Calculations on the splitting of CCCCC* into CCC* and C2* on the tetragonal MoSi$_{2}$(112) surface with silicon as the outermost layer with optB88-vdW//rev-vdW-DF2 (remark: not checked against measurements; the surface itself rearranges) yield a reaction energy (each species adsorbed separately) of 0.72 eV.
Calculations on the gas-phase reaction [InF3]2 → 2 InF3 with r2SCAN-D4//PBE0-D3(BJ) yield a dissociation enthalpy at 298 K of 201.8 kJ/mol.